Simulation summary

Formula  Space group  Case  Method  Remark  Result
monoclinic HfZr3S8  P2/m  -  LDA  -  hole mass (harmonic mean over directions) 0.732 m_e
tetragonal In2GaAl2Sb5(100) surface  I-4m2  8.9 Å film  MS0  doubtful: it includes the strain energy of another functional's geometry  surface energy 0.56 J/m²
Pb5STe4  C2/m  -  r2SCAN+rVV10+SOC  doubtful: it includes the strain energy of another functional's geometry  formation energy -0.43 eV per atom
Ta11TiAl3C9  Cm  middle pair  r²SCAN  -  shortest distance between the two Ti atoms 5.403 Å
orthorhombic La2InBi5  Cmmm  Sn incorporated on the In sublattice (SnIn), 1 in 4  PBEsol  -  substitution energy -0.12 eV
MgRh2Zn2  -  (100) surface slab, about 14 Å thick (on the ordered crystal's own axes), with Cd for the outermost Zn  vdW-DF3-opt1  -  work function 4.38 eV
orthorhombic PdHgRh2O6  Cmmm  N incorporated on the O sublattice (NO) (2-fold site), 1 in 18  r2SCAN+D3(BJ)  -  substitution energy 2.64 eV
monoclinic Na3HoCl6(001) surface  P21/c  5.0 Å film  PBEsol  -  calculated band gap 0.80 eV
rhombohedral FrBe2BO3F2  R32  neutral vacancy on the O sublattice (VO), 36-atom cell, from the pure elements  LAK  doubtful: it includes the strain energy of another functional's geometry  formation energy 7.36 eV
Sc5In3N8  Amm2  -  r²SCAN  -  calculated widest gap near the Fermi level 1.532 eV; calculated gap between filled and empty levels 1.532 eV
LaAl  Cmcm  -  PBEsol  -  elastic Debye temperature 286.6 K
rhombohedral YScO2  R-3m  Bi incorporated on the Sc sublattice (BiSc), 1 in 7  PBEsol  doubtful  net spin moment of the cell 0.215 μB; largest spin moment on one atom 0.013 μB
zinc-blende gallium antimonide  -  neutral Ga on the Sb site (GaSb), 32-atom cell, Sb-rich  r²SCAN  -  formation energy 1.87 eV
rhombohedral BaRhPd2Ga4  R-3m  -  EV93  -  density of states within about 0.4 eV of the Fermi level 0.432 states/eV per atom
CaSnO3  R-3  Bi substituting for Ca, 1 in 8  MACE-MPA-0 (machine-learned potential)  -  substitution energy 4.67 eV
cubic MnNi2Zn(110) surface  Fm-3m  8.0 Å film  r²SCAN  doubtful  spin polarisation near the Fermi level -21.71 %
MgRh3In2  P-3m1  -  MS-PBEl  doubtful: it includes the strain energy of another functional's geometry  formation energy -0.54 eV per atom
orthorhombic LaAsS(010) surface  Pnma  9.8 Å film  PBEsol  doubtful  work function 4.12 eV
nickel disulfide  -  (100) surface slab, about 9 Å thick, with O for the outermost S  HISS  -  calculated band gap 0.00 eV
Ru2Cu7PtAl4  Amm2  -  MACE-MPA-0 (machine-learned potential)  -  formation energy -0.03 eV per atom
Y4Zr3O12  P-1  H substituting for O (site 1 of 6), 1 in 24  revPBE0  -  calculated widest gap near the Fermi level 4.091 eV; calculated gap between filled and empty levels 2.249 eV; net spin moment of the cell 1 μB; largest spin moment on one atom 0.228 μB
trigonal Mn2Ga2Sn  P-3m1  -  r²SCAN  -  volume 17.6 Å³ per atom
rhombohedral ZrGe2N4  R3m  Ga incorporated on the Ge sublattice (GaGe) (3-fold site), 1 in 8  DD-RSH-CAM  doubtful: the moment doesn't fit the electron count, so bands are partly filled on this k-mesh  calculated widest gap near the Fermi level 2.038 eV; calculated gap between filled and empty levels 0.000 eV; net spin moment of the cell 0.750 μB; largest spin moment on one atom 0.066 μB
Au5CuBi4  I4  (110) surface, 12.1 Å film  HSE06  -  density of states within about 0.2 eV of the Fermi level 0.422 states/eV per atom